Computed values

1. diffusion of the Si vacancy along the coincidence interface of tetragonal MoSi2(110) with N-terminated TiN(111), lattices matched 4:9 by surface cells, in-plane rotation 0.1°, TiN lattice strained to fit by 0.9% and 0.6%: PBEsol (remark: the same calculation in r2SCAN missed its lab check; an idealized interface) migration barrier in the easiest direction minus the bulk's, plus the segregation energy -0.54 eV
2. diffusion of the pair of substitutional Ta and a vacancy on Si sites along the (114)[1-10] symmetric tilt grain boundary in C11b MoSi2: r²SCAN (remark: not checked against measurements; may depend on the cell's width; may be too low, as the bulk's cell is small) migration barrier in the easiest direction minus the bulk's, plus the segregation energy -2.29 eV